compound & symmetry & system & functional & result \\
\hline
MgPtIn & - & (110) film, about 11 Å thick & WC & calculated electronic band gap 0.00 eV \\
Ag2CdGeS4 & I-42m & neutral Cd vacancy, 32-atom cell, from the pure elements & DFT-r2SCAN & formation energy E_f 3.03 eV \\